DFT results

Hf2GeO6 (space group I41/a)
functional: HSE
calculated direct gap Eg^dir: 6.25 eV
calculated band gap including spin-orbit coupling: 6.20 eV
density: 9.12 g/cc
decomposition energy ΔEd (compound minus competing phases): 25 meV per atom

Sc2Ni2Hg (space group Cmmm)
functional: r²SCAN
E_f: -0.48 eV/atom

Li2SiO3 (space group C2/c)
functional: r²SCAN
clamped-ion permittivity ε∞ computed with the r2SCAN functional: 3.08

Li2TlS2 (space group I4/mmm)
functional: GGA-PBE
magnetic moment: 0.00 μ_B/atom

LiFeScS3 (space group P6322)
functional: r2SCAN+rVV10
maximum altermagnetic splitting ΔE_max: 0.62 eV
E(lowest non-altermagnetic order) − E(lowest altermagnetic order): 24.8 meV per magnetic atom

CeMn3Ru4O12 (space group Im-3)
functional: r2SCAN+U
E_f: -1.81 eV/atom

K2W3O10 (space group I4/mmm)
functional: r²SCAN
average volume per atom: 12.7 Å^3/atom

Cs3Co2O5 (space group Ama2)
functional: r2SCAN+rVV10
E_f: -1.47 eV/atom